Simulation summary

Calculations on scandium oxyiodide (Pmmn) with r2SCAN+rVV10 yield a ΔH$_f$ of -2.8 eV atom⁻¹.
Calculations on the sodium silver aluminum silicide Na$_4$Ag$_3$Al$_{10}$Si$_4$ (P4/nmm) with DFT-r2SCAN yield a ΔH$_f$ of -0.1 eV atom⁻¹.
With DFT-r2SCAN, we obtain for CN$_6$Sc$_6$Zr$_2$ (Fm$\bar{3}$m) a ΔH$_f$ of -1.8 eV atom⁻¹.
Calculations on PtBi$_3$ intermetallic (Im$\bar{3}$) with r2SCAN+rVV10 yield a ΔH$_f$ of -0.1 eV atom⁻¹.
Calculations on Ge$_2$Na$_2$PdRb$_4$S$_8$ (P$\bar{1}$) with rev-vdW-DF2 yield a ΔH$_f$ of -1.0 eV atom⁻¹.
Calculations on F$_3$KNb$_3$O$_6$ (C2) with DFT-PBEsol yield a ΔH$_f$ of -2.8 eV atom⁻¹.
As measured, TiSi2 (Fddd) has a formation enthalpy of -42.9 kcal/mol (orthorhombic). Calculations on C54 titanium disilicide with DFT-r2SCAN yield a ΔH$_f$ of -0.5 eV atom⁻¹.
Calculations on Cs6Cr7Te10 (Amm2) with DFT-r2SCAN yield a ΔH$_f$ of -0.8 eV atom⁻¹.